DFT results

crystal & symmetry & case & method & remark & result \\
\hline
BeTe & P42/mnm, #136 & at 1 gigapascals & PET-OMat-S (machine-learned potential) & - & volume 23.5 Å^3/atom \\
LiTiRhSi & F-43m, #216 & - & AM05 & - & Hill shear modulus 94.83 GPa; polycrystalline Young's modulus (Hill) 239.3 GPa; elastic constant C11 240.3 GPa; elastic constant C12 130.9 GPa; elastic constant C44 137.1 GPa \\
NaAg4I5 & I4/mmm, #139 & - & r²SCAN & doubtful: two programs disagree under PBEsol & linear birefringence (e-ray index minus o-ray index) -0.020 \\
RhAuCu4 & F-43m, #216 & - & GGA-PBEsol & - & directionally averaged bare plasma frequency 5.513 eV; ρ_0λ averaged over transport directions 9.945 10⁻¹⁶ Ω m²; Poisson's ratio (Hill) 0.343; longitudinal wave speed c_L in a polycrystal 4.738 km s⁻¹; transverse sound velocity v_t of the polycrystalline aggregate 2.316 km s⁻¹; θ_D^el 333.0 K \\
BeZn3O4 & P-4m2 & - & r²SCAN & - & directionally averaged hole effective mass (harmonic mean) 0.738 m_0 \\
Rb2NaCaF6 & Fm-3m, #225 & at 6 gigapascals & HSE12s & - & frequency of the lowest Γ-point optical mode (negative values denote imaginary frequencies) -52.81 cm⁻¹ \\
ZrRuRhGa & F-43m, #216 & - & HSEsol & without LO-TO splitting & ω_max(Γ) 231 cm⁻¹ \\
SnB2TiS6 & R-3 & - & r²SCAN & - & volume 20.1 Å^3/atom \\
PdPtAu2Cu2In2 & C222, #21 & - & AM05 & - & computed E_gap 0.00 eV \\
BaSr2CaO4 & Cmmm & -2.4% biaxial strain in the (001) plane, other dimensions held & HSE & - & computed E_gap 4.14 eV \\
27R-SiC & - & ε = +3% along [1-100], all other strain components zero & non-SCC DFTB (tight binding) & - & frequency of the lowest Γ-point optical mode (negative values denote imaginary frequencies) 93.45 cm⁻¹ \\
monoclinic Ga2O3 & - & +2.4% equibiaxial strain in (100), other strain components zero & GGA-PBEsol & - & strain energy 14.35 meV per atom; mean in-plane stress (negative in compression) 8.597 GPa \\
Zn2Al3 & R-3m, #166 & - & HSE & - & near-Fermi-level density of states (DOS, window half-width ≈ 0.2 eV) 0.277 states/eV per atom \\
ScNi2Si2 & I4/mmm, #139 & - & LDA+U & - & near-Fermi-level density of states (DOS, window half-width ≈ 0.4 eV) 0.645 states/eV per atom \\
Mg2Zn2STe2Se & Pm & - & LDA & doubtful: it includes the strain energy of another functional's geometry & ΔE_f -0.77 eV/atom \\
La3FeBi & R3m, #160 & - & AM05 & without LO-TO splitting & ω_max(Γ) 146 cm⁻¹ \\